Simulation summary

| crystal | space group | functional | result |
|---|---|---|---|
| GdAuF6 | R-3, rhombohedral | PBEsol | c44 19.42 GPa; maximum local spin moment 6.784 μ_B; ν_VRH -0.032; polycrystalline longitudinal sound velocity 2.010 km s⁻¹; transverse wave speed cT in a polycrystalline solid 1.443 km s⁻¹; Debye temperature from elastic constants 176.9 K |
| YRuAl | P-62m, hexagonal | PET-OMAD-S (machine-learned potential) | c44 56.66 GPa; ν_VRH 0.336; polycrystalline longitudinal sound velocity 5.060 km s⁻¹; transverse wave speed cT in a polycrystalline solid 2.517 km s⁻¹; Debye temperature from elastic constants 319.1 K |
| Y4C2SbP | P-6m2 | PET-OMat-S (machine-learned potential) | c44 42.94 GPa; ν_VRH 0.289; polycrystalline longitudinal sound velocity 5.096 km s⁻¹; transverse wave speed cT in a polycrystalline solid 2.778 km s⁻¹; Debye temperature from elastic constants 334.6 K |
| Mo4InC2As | P-6m2, hexagonal | PET-OMAD-S (machine-learned potential) | c44 96.58 GPa; ν_VRH 0.320; polycrystalline longitudinal sound velocity 5.612 km s⁻¹; transverse wave speed cT in a polycrystalline solid 2.888 km s⁻¹; Debye temperature from elastic constants 401.4 K |
| Ti4PdInC2 | P-6m2 | PET-OMAD-S (machine-learned potential) | c44 49.35 GPa; ν_VRH 0.292; polycrystalline longitudinal sound velocity 6.041 km s⁻¹; transverse wave speed cT in a polycrystalline solid 3.274 km s⁻¹; Debye temperature from elastic constants 454.6 K |
| CsYTe2 | P-3m1, trigonal | PET-OMat-S (machine-learned potential) | c44 14.28 GPa; ν_VRH 0.259; polycrystalline longitudinal sound velocity 3.055 km s⁻¹; transverse wave speed cT in a polycrystalline solid 1.741 km s⁻¹; Debye temperature from elastic constants 167.8 K |
| TiMoCN | P4mm | MACE-MPA-0 (machine-learned potential) | c44 99.78 GPa; ν_VRH 0.297; polycrystalline longitudinal sound velocity 8.293 km s⁻¹; transverse wave speed cT in a polycrystalline solid 4.458 km s⁻¹; Debye temperature from elastic constants 684.2 K |
| ZrCr5Ga2 | P-4m2, tetragonal | MACE-MPA-0 (machine-learned potential) | c44 86.41 GPa; ν_VRH 0.277; polycrystalline longitudinal sound velocity 6.216 km s⁻¹; transverse wave speed cT in a polycrystalline solid 3.454 km s⁻¹; Debye temperature from elastic constants 478.7 K |
| InGaAl2Sb4 | P3m1, trigonal | PBEsol | c44 21.00 GPa; ν_VRH 0.280; Vickers hardness predicted by an empirical model 3.859 GPa; polycrystalline longitudinal sound velocity 4.103 km s⁻¹; transverse wave speed cT in a polycrystalline solid 2.268 km s⁻¹; Debye temperature from elastic constants 241.3 K |
| AgCuHgGeTe4 | I-4, tetragonal | PET-OMat-S (machine-learned potential) | c44 22.89 GPa; ν_VRH 0.331; polycrystalline longitudinal sound velocity 3.159 km s⁻¹; transverse wave speed cT in a polycrystalline solid 1.588 km s⁻¹; Debye temperature from elastic constants 168.2 K |
| AlGeO3 | P-31m | MACE-MPA-0 (machine-learned potential) | c44 47.47 GPa; ν_VRH 0.289; polycrystalline longitudinal sound velocity 7.637 km s⁻¹; transverse wave speed cT in a polycrystalline solid 4.162 km s⁻¹; Debye temperature from elastic constants 600.7 K |
| HfZrC | P3m1, trigonal | PET-OMAD-S (machine-learned potential) | c44 20.13 GPa; ν_VRH 0.323; polycrystalline longitudinal sound velocity 4.452 km s⁻¹; transverse wave speed cT in a polycrystalline solid 2.275 km s⁻¹; Debye temperature from elastic constants 297.8 K |
| YSi2NbO8 | I-4m2, tetragonal | PET-OMAD-S (machine-learned potential) | c44 88.13 GPa; ν_VRH 0.303; polycrystalline longitudinal sound velocity 8.374 km s⁻¹; transverse wave speed cT in a polycrystalline solid 4.453 km s⁻¹; Debye temperature from elastic constants 665.4 K |
| Cd3Mg5S6Se2 | P3m1, trigonal | MACE-MPA-0 (machine-learned potential) | c44 13.76 GPa; ν_VRH 0.359; polycrystalline longitudinal sound velocity 4.644 km s⁻¹; transverse wave speed cT in a polycrystalline solid 2.179 km s⁻¹; Debye temperature from elastic constants 248.8 K |
| Ti2NP | R3m | MACE-MPA-0 (machine-learned potential) | c44 151.2 GPa; ν_VRH 0.276; polycrystalline longitudinal sound velocity 8.678 km s⁻¹; transverse wave speed cT in a polycrystalline solid 4.826 km s⁻¹; Debye temperature from elastic constants 696.7 K |
| Cd4ZnTe5 | R3m, rhombohedral | Stillinger-Weber (force field) | c44 17.21 GPa; ν_VRH 0.307; polycrystalline longitudinal sound velocity 3.502 km s⁻¹; transverse wave speed cT in a polycrystalline solid 1.847 km s⁻¹; Debye temperature from elastic constants 192.2 K |
| BaWS4 | I41/amd | HSE06 | c44 8.02 GPa |
| MgCd3S2Se2 | R3m | MACE-MPA-0 (machine-learned potential) | c44 27.71 GPa; ν_VRH 0.304; polycrystalline longitudinal sound velocity 4.276 km s⁻¹; transverse wave speed cT in a polycrystalline solid 2.268 km s⁻¹; Debye temperature from elastic constants 271.1 K |
| NaBTiO4 | I-4, tetragonal | PET-OMat-S (machine-learned potential) | c44 29.04 GPa; ν_VRH 0.263; polycrystalline longitudinal sound velocity 6.367 km s⁻¹; transverse wave speed cT in a polycrystalline solid 3.610 km s⁻¹; Debye temperature from elastic constants 507.4 K |
| Ga3AlP3Sb | R3m | PET-OMAD-S (machine-learned potential) | c44 34.33 GPa; frequency of the highest optical mode at Γ in the computed cell 397.6 cm-1; ν_VRH 0.264; Vickers hardness predicted by an empirical model 5.955 GPa; polycrystalline longitudinal sound velocity 5.386 km s⁻¹; transverse wave speed cT in a polycrystalline solid 3.052 km s⁻¹ |
| BaSrInRh3O8 | R3m, rhombohedral | SevenNet-l3i5 (machine-learned potential) | c44 4.55 GPa; frequency of the highest optical mode at Γ in the computed cell 545.7 cm-1; ν_VRH 0.423 |
| PtPd2Mg | P4/mmm, tetragonal | PET-OMAD-S (machine-learned potential) | c44 97.72 GPa; ν_VRH 0.342; polycrystalline longitudinal sound velocity 4.564 km s⁻¹; transverse wave speed cT in a polycrystalline solid 2.239 km s⁻¹; Debye temperature from elastic constants 304.3 K |
| Sr2AuP | R-3m, rhombohedral | MACE-MPA-0 (machine-learned potential) | c44 18.48 GPa; ν_VRH 0.301; polycrystalline longitudinal sound velocity 3.296 km s⁻¹; transverse wave speed cT in a polycrystalline solid 1.760 km s⁻¹; Debye temperature from elastic constants 184.9 K |
| SrPtAl | P-62m, hexagonal | PET-OMAD-S (machine-learned potential) | c44 43.23 GPa; ν_VRH 0.319; polycrystalline longitudinal sound velocity 3.836 km s⁻¹; transverse wave speed cT in a polycrystalline solid 1.977 km s⁻¹; Debye temperature from elastic constants 238.5 K |
| CsTlTiF6 | P312, trigonal | PET-MAD-S 1.6 (machine-learned potential) | c44 8.36 GPa; ν_VRH 0.340; polycrystalline longitudinal sound velocity 2.514 km s⁻¹; transverse wave speed cT in a polycrystalline solid 1.236 km s⁻¹; Debye temperature from elastic constants 146.9 K |
| AuCu2Zn | I-4m2, tetragonal | MACE-MPA-0 (machine-learned potential) | c44 54.48 GPa; ν_VRH 0.366; polycrystalline longitudinal sound velocity 3.903 km s⁻¹; transverse wave speed cT in a polycrystalline solid 1.792 km s⁻¹; Debye temperature from elastic constants 249.2 K |
| NaCaCdInBr6 | R3, rhombohedral | HSE06 | c44 8.44 GPa; frequency of the highest optical mode at Γ in the computed cell 182.8 cm-1; excess enthalpy over a mechanical mixture of R3 NaCa2InBr6 and R3 NaCd2InBr6 4.225 meV/atom; ν_VRH 0.351; polycrystalline longitudinal sound velocity 2.910 km s⁻¹; transverse wave speed cT in a polycrystalline solid 1.393 km s⁻¹ |
| Cu2Ga2Al | P-3m1, trigonal | PET-OMat-S (machine-learned potential) | c44 15.25 GPa; ν_VRH 0.388; polycrystalline longitudinal sound velocity 4.119 km s⁻¹; transverse wave speed cT in a polycrystalline solid 1.765 km s⁻¹; Debye temperature from elastic constants 239.1 K |
| HfTiNb2Ge2 | I4mm | PET-MAD-S 1.6 (machine-learned potential) | c44 60.29 GPa; ν_VRH 0.376 |
| CGeSi4 | P3m1 | PET-OMAD-S (machine-learned potential) | c44 51.12 GPa; ν_VRH 0.257; Vickers hardness predicted by an empirical model 8.703 GPa; polycrystalline longitudinal sound velocity 7.414 km s⁻¹; transverse wave speed cT in a polycrystalline solid 4.241 km s⁻¹; Debye temperature from elastic constants 545.5 K |
| BaGaSiF | P4/nmm, tetragonal | PBEsol | c44 14.51 GPa; ν_VRH 0.342; polycrystalline longitudinal sound velocity 3.863 km s⁻¹; transverse wave speed cT in a polycrystalline solid 1.893 km s⁻¹; Debye temperature from elastic constants 229.5 K |
| MgPt4ZnSb | P4/mmm, tetragonal | PET-OMat-S (machine-learned potential) | c44 51.30 GPa; ν_VRH 0.341; polycrystalline longitudinal sound velocity 3.948 km s⁻¹; transverse wave speed cT in a polycrystalline solid 1.941 km s⁻¹; Debye temperature from elastic constants 251.2 K |